Compound	Space group	System	Theory	Remark	Result
orthorhombic Ti2NbSn	Ama2, #40	-	DFT-r2SCAN	-	mean-field critical temperature 255 K; Weiss constant θ 254 K
monoclinic Li5TaO5	C2/m, #12	tantalum on the lithium site, site 4i at 0.29 0 0.15, in the growth that favours it most	r2SCAN with HSE06 band edges	further charges may be stable	formation energy E_f of the defect with charge +1 for a Fermi level at the top of the valence band -0.42 eV
hexagonal VNiGe	P63/mmc, #194	-	r2SCAN + spin-orbit coupling	-	m_orb(V) for M ∥ c -0.005 μ_B
LiNbO3-type ZnGeO3	-	interstitial zinc, in the growth that favours it most	r2SCAN with HSE06 band edges	further charges may be stable	formation energy E_f of the defect with charge +2 for a Fermi level at the top of the valence band -2.30 eV
tetragonal FePt9Sn2	P4/mmm, #123	-	r2SCAN + spin-orbit coupling	-	orbital magnetic moment of iron with spins along the a axis 0.048 μ_B; orbital magnetic moment of iron with spins along the b axis 0.052 μ_B
trigonal Ca2Bi2Se5	P-3m1, #164	holes in the valence band	HSE06 + spin-orbit coupling	-	thermoelectric power at 600 K and a carrier density of 1e+21 cm⁻³ 57 μV/K
tetragonal Nb14MoIr	P4/mmm, #123	193Ir Mössbauer spectroscopy	DFT-r2SCAN	-	ΔEQ(Ir) 0.06 mm/s; EFG tensor eigenvalue Vzz for Ir 0.37 ×10²¹ V/m²; EFG asymmetry parameter η at the Ir site 0.00
orthorhombic Ca2MgIr2	Immm, #71	-	DFT-r2SCAN	-	EFG tensor eigenvalue Vzz for Ir -18.0 ×10²¹ V/m²; EFG asymmetry parameter η at the Ir site 0.69; magnitude of the Ir quadrupole coupling constant 355 MHz; highest NQR transition frequency for Ir 191 MHz
monoclinic Ba2Sc2(B2O5)(BO3)2	C2/c, #15	barium on the scandium site, site 4a at 0 0 0, in the growth that favours it most	r2SCAN with HSE06 band edges	further charges may be stable	formation energy E_f of the defect with charge 0 for a Fermi level at the top of the valence band 2.60 eV; formation energy E_f of the defect with charge -1 for a Fermi level at the top of the valence band 3.78 eV
rhombohedral CaPdPt2	R-3m, #166	-	DFT-r2SCAN	-	EFG tensor eigenvalue Vzz for Pt -19.3 ×10²¹ V/m²; EFG asymmetry parameter η at the Pt site 0.64
orthorhombic CaFe2Si3	Cmcm, #63	-	r2SCAN + spin-orbit coupling	-	orbital magnetic moment of iron with spins along the a axis 0.038 μ_B; orbital magnetic moment of iron with spins along the b axis 0.038 μ_B
tetragonal WO2	I41md, #109	-	DFT-r2SCAN	-	shortest W–O bond length 1.93 Å
tetragonal BeAl2SiN4	I-42m, #121	-	DFT-r2SCAN	signs depend on the cell's orientation	ionic contribution to the Pockels coefficient r41 -0.77 pm/V; ionic contribution to the Pockels coefficient r63 -0.65 pm/V
orthorhombic Ag3SbS4	Pmn21, #31	-	HSE06 + spin-orbit coupling	-	undoped electrical conductivity over relaxation time along the a axis at 600 K 3.9e-05 ×10¹⁸ per Ω m s; intrinsic electrical conductivity in the b direction divided by the relaxation time at 600 K 3.4e-05 ×10¹⁸ per Ω m s; intrinsic σ/τ along c at 600 K 3.6e-05 ×10¹⁸ per Ω m s
triclinic ordered Hf0.5Ti0.5O2	P1, #1	neutral vacant hafnium site, site 1a at 0 0 0, Hf-rich	DFT-r2SCAN	-	defect formation energy without geometry optimisation 18.62 eV; change in net magnetisation 2 μ_B
Ba8In8O19	Cm	-	r2SCAN + spin-orbit coupling	The holes are so heavy that they may hop rather than move in bands, which the calculation assumes	intrinsic thermopower at 900 K -982 μV/K